With PBE, we obtain for Zr2InN3 [Immm] a density of states N(E) averaged over approximately EF ± 0.4 eV of 0.332 states/eV per atom, a direction-averaged ωp of 4.702 eV, a ρ × λ (directional average) of 14.36 10⁻¹⁶ Ω m² and a formation energy referenced to the Fm3̄m phases of ZrN and InN of 169.1 meV atom⁻¹.